First-principles data

Compound	System	Theory	Remark	0 K thermochemical threshold energy [eV]
O-loss channel forming Si(OH)⁻ in DEA to gaseous SiO(OH)	-	ωB97M-V//ωB97X-D3(BJ)	not checked against measurements	5.32
the gas-phase dissociative ionization e⁻ + MnCp(OH) → Mn(OH) + Cp⁺ + 2 e⁻	-	r2SCAN-D4//ωB97X-D3(BJ)	not checked against measurements	11.29
gas-phase dissociative ionization e⁻ + BMe → B + CH3⁺ + 2 e⁻	-	B2GP-PLYP-D3(BJ)//ωB97X-D3(BJ)	not checked against measurements	13.61
ionizing electron–SiH₃(OAc) collision in the gas phase that yields the SiH₃ cation, a neutral OAc fragment and 2 free electrons	-	B2GP-PLYP-D3(BJ)//ωB97X-D3(BJ)	not checked against measurements	12.85
the gas-phase dissociative ionization e⁻ + SnMe3Et → SnMe3⁺ + C2H5 + 2 e⁻	-	ωB97M-V//ωB97X-D3(BJ)	not checked against measurements	9.10
the gas-phase dissociative ionization e⁻ + SbFCl2 → SbFCl + Cl⁺ + 2 e⁻	-	CCSD(T)//ωB97X-D3(BJ)	not checked against measurements	16.38
dissociative electron attachment to gas-phase AlCl(NH₃) producing AlCl⁻ and NH₃	-	r2SCAN-D4//ωB97X-D3(BJ)	not checked against measurements	0.19
gas-phase dissociative electron attachment e⁻ + SiMe2(SiMe3) → SiMe(SiMe3) + CH3⁻	-	B2GP-PLYP-D3(BJ)//ωB97X-D3(BJ)	not checked against measurements	2.98
the gas-phase dissociative electron attachment e⁻ + TaCl4(O2CH) → TaCl3(O2CH)⁻ + Cl	-	ωB97M-V//ωB97X-D3(BJ)	not checked against measurements; a ground state's spin is unsure	2.00
Co(CO)⁺ formation from gas-phase CoBr(CO) (e⁻ + CoBr(CO) → Co(CO)⁺ + Br + 2e⁻)	-	PBE0-D3(BJ)//ωB97X-D3(BJ)	not checked against measurements	10.99
the gas-phase dissociative electron attachment e⁻ + HN3 → NNN + H⁻	parent molecule: hydrazoic acid	ωB97M-V//ωB97X-D3(BJ)	not checked against measurements	3.01
the gas-phase dissociative electron attachment e⁻ + TiCl(OH) → Ti(OH) + Cl⁻	-	PBE0-D3(BJ)//ωB97X-D3(BJ)	not checked against measurements; a ground state's spin is unsure	1.59